Ir2Co2SiGe in P4/nmm (2 + 2 superlattice) was studied in GGA-PBEsol, where its reflectivity R(λ = 589 nm) equals 47.27 %, its RI at 589 nm equals 3.350, its imaginary part of the refractive index at 589 nm equals 2.548, its RI at 193 nm equals 2.197 and its imaginary part of the refractive index at 193 nm equals 2.094.

Within r²SCAN, TaNbMn2Ni4 in P4/mmm (superlattice, 1/1 stacking) is found to have a reflectivity R(λ = 589 nm) of 54.49 %, a RI at 589 nm of 4.274, an imaginary part of the refractive index at 589 nm of 3.122, a RI at 193 nm of 0.927 and an imaginary part of the refractive index at 193 nm of 2.382.

Within r²SCAN, MnP-type nickel germanide is found to have a reflectivity R(λ = 589 nm) of 55.16 %, a RI at 589 nm of 3.342, an imaginary part of the refractive index at 589 nm of 3.311, a RI at 193 nm of 1.216 and an imaginary part of the refractive index at 193 nm of 2.497.

IrPb2 in Fm-3m was studied in GGA-PBEsol, where its reflectivity R(λ = 589 nm) equals 70.78 %, its RI at 589 nm equals 2.435, its imaginary part of the refractive index at 589 nm equals 4.640, its RI at 193 nm equals 1.172 and its imaginary part of the refractive index at 193 nm equals 2.149.

Within optPBE-vdW, W3Sn in Pm-3n is found to have a reflectivity R(λ = 589 nm) of 57.44 %, a RI at 589 nm of 4.386, an imaginary part of the refractive index at 589 nm of 3.495, a RI at 193 nm of 1.998 and an imaginary part of the refractive index at 193 nm of 2.430.

Within r²SCAN, Ag5Sn in Cmmm is found to have a reflectivity R(λ = 589 nm) of 75.71 %, a RI at 589 nm of 1.267 and an imaginary part of the refractive index at 193 nm of 1.455.

K2ScInO4 in P-3m1 (superlattice, 1/1 stacking) was studied in HSE06+BSE, where its reflectivity R(λ = 589 nm) equals 11.30 % and its RI at 589 nm equals 2.013.

Within r²SCAN, SrAuAs in P63/mmc is found to have a reflectivity R(λ = 589 nm) of 46.30 %, a RI at 589 nm of 4.608, an imaginary part of the refractive index at 589 nm of 1.696, a RI at 193 nm of 1.477 and an imaginary part of the refractive index at 193 nm of 1.446.

Within optPBE-vdW, LaPt4 in I4/mmm is found to have a reflectivity R(λ = 589 nm) of 55.30 %, a RI at 589 nm of 3.477, an imaginary part of the refractive index at 589 nm of 3.327, a RI at 193 nm of 1.222 and an imaginary part of the refractive index at 193 nm of 1.902.

BaAuAs in P63/mmc was studied in mBJ, where its reflectivity R(λ = 589 nm) equals 42.34 %, its RI at 589 nm equals 4.085, its imaginary part of the refractive index at 589 nm equals 1.575, its RI at 193 nm equals 1.616 and its imaginary part of the refractive index at 193 nm equals 1.609.

ordered Zr1.5Ti1.5Sn in P-3m1 (superlattice, 2/2 stacking) was studied in r²SCAN, where its reflectivity R(λ = 589 nm) equals 53.41 %, its RI at 589 nm equals 2.962, its imaginary part of the refractive index at 589 nm equals 3.120, its RI at 193 nm equals 1.635 and its imaginary part of the refractive index at 193 nm equals 2.504.

Zr3Sn in P63/mmc was studied in r²SCAN, where its reflectivity R(λ = 589 nm) equals 54.25 %, its RI at 589 nm equals 3.249, its RI at 193 nm equals 1.502 and its imaginary part of the refractive index at 193 nm equals 2.482.